formula & space group & method & average volume per atom [A^3/atom] \\
\hline
orthorhombic ThAuRbSe$_{3}$ & Cmcm & r2SCAN+rVV10 & 29.0 \\
trigonal Ga$_{2}$SeS & P-3m1 & r2SCAN+rVV10 & 23.1 \\
tetragonal Al$_{6}$Ca & P4/nbm & r²SCAN & 19.9 \\
monoclinic Hg$_{2}$RbBr$_{5}$ & P2$_{1}$/m & r2SCAN+rVV10 & 33.3 \\
hexagonal GaHf$_{4}$C$_{2}$P & P-6m2 & r²SCAN & 15.7 \\
orthorhombic GaPtMgCa & Amm2 & r²SCAN & 20.7 \\
orthorhombic Sn$_{3}$Pd$_{5}$ & Cmmm & r²SCAN & 17.1 \\
orthorhombic In$_{2}$Cu$_{3}$Ba & Cmcm & r²SCAN & 21.7 \\
rhombohedral HgCu$_{2}$TlBr$_{6}$ & R-3 & r2SCAN+rVV10 & 29.6 \\
rhombohedral BaCdSe$_{2}$O$_{8}$ & R-3 & r²SCAN & 14.7 \\
orthorhombic Pt$_{4}$Sc$_{3}$Ge$_{4}$ & Immm & r²SCAN & 17.1 \\
Cs3WS4 & Pnma & r2SCAN+rVV10 & 34.5 \\
tetragonal NbNaK$_{2}$Se$_{4}$ & I-42m & r2SCAN+rVV10 & 29.0 \\
rhombohedral AuPt$_{3}$Mg$_{4}$ & R-3m & r²SCAN & 16.0 \\
cubic VNa$_{6}$H$_{8}$ & Fm-3m & r²SCAN & 13.5 \\
CaAg2SiTe4 & I-42m & r2SCAN+rVV10 & 32.3 \\
Mn2Pd4Cu3 & C2/m & r²SCAN & 13.8 \\
orthorhombic Sc$_{4}$Sb$_{3}$Te & Cmmm & r2SCAN+rVV10 & 25.1 \\
monoclinic KCsF$_{3}$ & P2$_{1}$/m & r²SCAN & 20.8 \\
trigonal ScCdRbCl$_{6}$ & P-31c & r2SCAN+rVV10 & 30.2 \\
LiBaTmTe3 & Cmcm & r2SCAN+rVV10 & 31.3 \\
monoclinic ScCeBr$_{5}$ & P2$_{1}$/m & r2SCAN+rVV10 & 28.5 \\
tetragonal BiCuBaSb & P4/nmm & r2SCAN+rVV10 & 29.6 \\
LaPt3Ge & Cmcm & r²SCAN & 19.4 \\